Computed values

crystal & system & method & remark & result \\
\hline
C on O's site with added H near the interface of amorphous SiO2 on amorphous InGaZnO4 & 2.2 Å into the amorphous InGaZnO4 from interface 2 & DFT-HSE06 & one site in one model; includes a wider rearrangement of the stack; an unsure charge correction; the passivant doesn't stay bonded at the defect; not checked against measurements & ΔE of the passivation reaction with H₂ molecules as reference, E_F = midgap of a-InGaZnO₄ (ΔE < 0 exothermic) -1.50 eV \\
N on Si's site with added H near the interface of SiO2 on Si(001) (model 2) & 8.3 Å into the Si from interface 1 & DFT-HSE06 & one site in one model; the passivant doesn't stay bonded at the defect; not checked against measurements & energy of the passivation reaction with respect to free H₂ molecules, for a Fermi level at the center of the Si bandgap (negative values exothermic) -0.69 eV \\